* amorphous phase of InGaZnO₄ (270 K/ps quench), O atom (bonded to 1 In and 2 Ga at 1.83 to 2.14 Å), defect-free, quenched sample 5: r2SCAN with semicore states (remark: such values missed their lab check; a learned potential made the glass) NQCC C_Q for ¹⁷O 6.52 MHz